Computed values

Task: estimate the DFT-PBEsol result for IrRhCo2 (R-3m) (under +0.75% shear between [0001] and [1-100]).
Answer: mean nearest-neighbor separation 2.563 Å, distance from rhodium to the closest atom in its first coordination shell 2.560 Å and maximum first-shell bond length around rhodium 2.620 Å

Task: estimate the DFT-PBE result for Sr2HfTiO6 (Amm2) (under +1.2% shear between [001] and [100]).
Answer: mean nearest-neighbor separation 2.087 Å, distance from strontium to the closest atom in its first coordination shell 2.663 Å and maximum first-shell bond length around strontium 3.156 Å

Q: What does PBE+D3(BJ) give for BiSeI (Pnma) (under uniaxial strain of +1.6% in the [010] direction, other dimensions fixed)?
A: The mean nearest-neighbor separation is 2.915 Å, the distance from bismuth to the closest atom in its first coordination shell is 2.749 Å and the maximum first-shell bond length around bismuth is 2.874 Å.

Task: estimate the DFT-PBE result for Al3AsSb2 (Imm2) (on the lattice of Ga3AsSb2).
Answer: mean nearest-neighbor separation 2.560 Å and average Al-site bond length (4 nearest neighbors) 2.627 Å

Task: estimate the DFT-PBEsol result for a 2D sheet of ordered Bi2Se1.5S1.5.
Answer: mean nearest-neighbor separation 2.668 Å, thickness d from the bottommost to the topmost atom 3.396 Å, lattice constant a 4.046 Å, b lattice parameter 11.97 Å and average Bi-site bond length (3 nearest neighbors) 2.781 Å

Q: What does DFT-PBE give for TiMoN (R3m) (on the lattice of TiMoC)?
A: The mean nearest-neighbor separation is 2.107 Å and the average N-site bond length (6 nearest neighbors) is 2.114 Å.

Task: estimate the DFT-PBEsol result for HfPtSi (Pnma) (under uniaxial strain of +3% in the [001] direction, other dimensions fixed).
Answer: mean nearest-neighbor separation 2.583 Å, distance from silicon to the closest atom in its first coordination shell 2.505 Å and maximum first-shell bond length around silicon 2.841 Å

Task: estimate the DFT-PBEsol result for In5N2P3 (Imm2) (under uniaxial strain of -2.25% in the [100] direction, other dimensions fixed).
Answer: mean nearest-neighbor separation 2.299 Å, distance from phosphorus to the closest atom in its first coordination shell 2.478 Å and maximum first-shell bond length around phosphorus 2.540 Å

Q: What does DFT-PBEsol give for YNbO4 (I-4m2) (biaxially strained by +2.4% in the (100) plane, cell otherwise fixed)?
A: The mean nearest-neighbor separation is 2.029 Å, the distance from yttrium to the closest atom in its first coordination shell is 2.174 Å and the maximum first-shell bond length around yttrium is 2.191 Å.

Task: estimate the DFT-PBEsol result for SnGe2Si3N8 (Pm) (biaxially strained by +2.4% in the (001) plane, cell otherwise fixed).
Answer: mean nearest-neighbor separation 1.795 Å, distance from nitrogen to the closest atom in its first coordination shell 1.698 Å and maximum first-shell bond length around nitrogen 2.022 Å

Task: estimate the DFT-r2SCAN result for HfTa2ZrSi4 (Pmm2) (biaxially strained by +3% in the (001) plane, cell otherwise fixed).
Answer: mean nearest-neighbor separation 2.775 Å, distance from hafnium to the closest atom in its first coordination shell 2.880 Å and maximum first-shell bond length around hafnium 3.132 Å

Q: What does DFT-PBEsol give for Ba2ZrRuO6 (Fm-3m) (lattice fixed to that of Ba2TiRuO6)?
A: The mean nearest-neighbor separation is 2.121 Å and the average Zr-site bond length (6 nearest neighbors) is 2.030 Å.